| Crystal | Symmetry | Theory | Result |
|---|---|---|---|
| Mg2CuN | Cmcm | DFT-r2SCAN | elastic tensor component C44 40.3 GPa; elastic tensor component C55 59.8 GPa; elastic tensor component C66 40.0 GPa |
| Zn2Ag3Sc | P63/mmc | DFT-r2SCAN | elastic tensor component C11 154 GPa; elastic tensor component C12 92.6 GPa; elastic tensor component C13 61.4 GPa; elastic tensor component C33 120 GPa; elastic tensor component C44 24.8 GPa |
| La2MgNiO6 | R-3 | r2SCAN+U | elastic tensor component C15 22.8 GPa |
| Cr2La2C3 | C2/m | DFT-r2SCAN | elastic tensor component C11 220 GPa; elastic tensor component C12 74.7 GPa; elastic tensor component C13 82.3 GPa; elastic tensor component C22 180 GPa; elastic tensor component C23 96.8 GPa; elastic tensor component C33 204 GPa |
| C9H10N4O2 | P-1 | r2SCAN+rVV10 | elastic tensor component C44 7.3 GPa; elastic tensor component C55 7.1 GPa; elastic tensor component C66 10.1 GPa; elastic tensor component C14 -4.3 GPa; elastic tensor component C15 -0.7 GPa; elastic tensor component C16 1.8 GPa |
| GaAuSr2 | P21/m | DFT-r2SCAN | elastic tensor component C46 0.0 GPa |
| Ba3Pt4Sn4 | I-43m | DFT-r2SCAN | elastic tensor component C11 117 GPa; elastic tensor component C12 53.1 GPa; elastic tensor component C44 6.8 GPa |
| CrPdGeO6 | P42nm | DFT-r2SCAN | elastic tensor component C11 307 GPa; elastic tensor component C12 230 GPa; elastic tensor component C13 170 GPa; elastic tensor component C33 513 GPa; elastic tensor component C44 107 GPa; elastic tensor component C66 235 GPa |
| TiHfN2 | P63/mmc | DFT-r2SCAN | elastic tensor component C11 531 GPa; elastic tensor component C12 138 GPa; elastic tensor component C13 125 GPa; elastic tensor component C33 556 GPa; elastic tensor component C44 169 GPa |
| Al2CaSe4 | Cccm | r2SCAN+rVV10 | elastic tensor component C11 119 GPa; elastic tensor component C12 21.2 GPa; elastic tensor component C13 21.1 GPa; elastic tensor component C22 64.8 GPa; elastic tensor component C23 18.3 GPa; elastic tensor component C33 69.2 GPa |
| MnMgBiO6 | P-1 | DFT-r2SCAN | elastic tensor component C11 273 GPa; elastic tensor component C12 124 GPa; elastic tensor component C13 78.8 GPa; elastic tensor component C22 264 GPa; elastic tensor component C23 86.1 GPa; elastic tensor component C33 140 GPa |
| PdRb2Te2 | Immm | r2SCAN+rVV10 | elastic tensor component C11 69.8 GPa; elastic tensor component C12 19.0 GPa; elastic tensor component C13 10.9 GPa; elastic tensor component C22 37.9 GPa; elastic tensor component C23 15.2 GPa; elastic tensor component C33 41.4 GPa |
| ZnScGaO4 | Imma | DFT-r2SCAN | elastic tensor component C11 293 GPa; elastic tensor component C12 92.3 GPa; elastic tensor component C13 140 GPa; elastic tensor component C22 308 GPa; elastic tensor component C23 138 GPa; elastic tensor component C33 244 GPa |
| LaAlSi | I41md | DFT-r2SCAN | elastic tensor component C11 128 GPa; elastic tensor component C12 50.8 GPa; elastic tensor component C13 50.4 GPa; elastic tensor component C33 188 GPa; elastic tensor component C44 65.7 GPa; elastic tensor component C66 73.3 GPa |
| C9H9FN2O | P-1 | r2SCAN+rVV10 | elastic tensor component C45 3.4 GPa; elastic tensor component C46 3.6 GPa; elastic tensor component C56 4.1 GPa |
| Ba9As4S15 | R3m | r2SCAN+rVV10 | elastic tensor component C11 58.4 GPa; elastic tensor component C12 24.3 GPa; elastic tensor component C13 25.7 GPa; elastic tensor component C33 54.2 GPa; elastic tensor component C44 19.1 GPa; elastic tensor component C14 -5.2 GPa |